Mg7Ni3O10 in Fdd2, No. 43 | r²SCAN | formation energy per atom -2.37 eV per atom
(NH4)4KMgZn6In2F21 in C2 | r²SCAN | density 4.01 g/cm³ | energy above the lowest-energy combination of other phases 15 meV/atom | energy of cohesion 3.62 eV per atom
Bi2MgO5 in Pbca | the study of doping limits (r2SCAN, against HSE06's band edges) | n-type dopability limit below the conduction-band minimum (CBM) -0.43 eV | p-type doping limit above the VBM 0.64 eV
Pb7Ti3O7I12 in P-3, No. 147 | HSE06 | calculated bandgap 3.15 eV